Computed values

| Compound | Space group | Theory | Result | experiment |
|---|---|---|---|---|
| Au5CuSn6 | P-3m1, No. 164 | PET-OMat-S (machine-learned potential) | elastic constant C44 23.62 GPa; Poisson's ratio (Hill average) 0.359; longitudinal speed of sound in a polycrystal 3.073 km/s; transverse speed of sound in a polycrystal 1.443 km/s; elastic Debye temperature 169.8 K | - |
| wurtzite InSb | P63mc, No. 186 | MACE-MPA-0 (machine-learned potential) | elastic constant C44 16.79 GPa; Poisson's ratio (Hill average) 0.304; Vickers hardness (empirical estimate) 2.698 GPa; longitudinal speed of sound in a polycrystal 3.413 km/s; transverse speed of sound in a polycrystal 1.812 km/s; elastic Debye temperature 182.4 K | InSb (F-43m): microindentation hardness 225 kgf/mm², or 2.21 GPa, longitudinal speed of sound 3.59 km/s (293 K), transverse speed of sound 1.91 km/s (293 K), Debye temperature 202 K; InSb (sphalerite, F-43m): Poisson's ratio 0.27 |
| ordered AlP0.5As0.5 | R3m, No. 160 | GFN1-xTB (tight binding) | elastic constant C44 27.78 GPa; Poisson's ratio (Hill average) 0.294; Vickers hardness (empirical estimate) 4.927 GPa; longitudinal speed of sound in a polycrystal 6.020 km/s; transverse speed of sound in a polycrystal 3.251 km/s; elastic Debye temperature 388.5 K | - |
| MgCdNi4O8 | I-4m2, No. 119 | PET-OMat-S (machine-learned potential) | elastic constant C44 74.02 GPa; Poisson's ratio (Hill average) 0.329; longitudinal speed of sound in a polycrystal 6.006 km/s; transverse speed of sound in a polycrystal 3.034 km/s; elastic Debye temperature 456.7 K | - |